Computed values

With r2SCAN+D3(BJ)-ATM, we obtain for Hg3ZnTe4 (mercury zinc telluride) (space group #121) a computed VBM–CBM gap of 0.00 eV. Calculations on the Sr-Pb compound Sr2Pb (space group #62) with r2SCAN+SOC yield a computed VBM–CBM gap of 0.27 eV. With LDA, we obtain for Co2AlGe2 (cobalt aluminum germanide) (space group #164) a computed VBM–CBM gap of 0.00 eV. Calculations on BaTlAs (space group P3m1) with PBEsol yield a computed VBM–CBM gap of 0.96 eV.